Within DFT (r2SCAN), the (111) facet of monoclinic Ga2Al3O8 in C2/m, #12 is found to have an E_vac − E_VBM of 7.1 eV.
MgAl2SiAs4 in I-42m (temperature: 300) was studied in hybrid DFT (HSE06), where its lattice thermal conductivity along the most conductive direction at 300 K from the Boltzmann transport equation with HSE06 equals 36.10 W m⁻¹ K⁻¹, its average isotopically pure lattice thermal conductivity at 300 K (BTE, HSE06) equals 35.80 W m⁻¹ K⁻¹, its four-phonon scattering fraction for heat-carrying phonons at 300 K (BTE, HSE06) equals 10.7 %, its κ-weighted median phonon MFP (HSE06, BTE, 300 K) equals 343.8 nm, its aa component of the lattice thermal conductivity tensor at 300 K (phonon Boltzmann equation, DFT-HSE06) equals 35.24 W m⁻¹ K⁻¹ and its lattice thermal conductivity along the b axis at 300 K from the Boltzmann transport equation with HSE06 equals 35.24 W m⁻¹ K⁻¹.
Within PET-MAD, in a cluster expansion on structures that the potential relaxed and DFT didn't, trigonal KCaCu2Sb2 in P-3m1, #164 (pair: Ca K) is found to have a cluster-expansion antisite content at 1000 K based on a machine-learning force field of 0.3 % and a chemical ordering energy from a cluster expansion fitted to a machine-learning potential of 43 meV/atom.
Within DFT (r2SCAN), the (001) facet of monoclinic Ca2AgI5 in C2/m, #12 is found to have a surface energy of 0.0 J/m2.